DFT results

| Compound | Method | Remark | Thermochemical onset at 0 K [eV] |
|---|---|---|---|
| gas-phase DEA channel Ti(OH)4 + e⁻ → Ti(OH)3⁻ + OH | PBE0-D3(BJ)//ωB97X-D3(BJ) | not checked against measurements | 4.32 |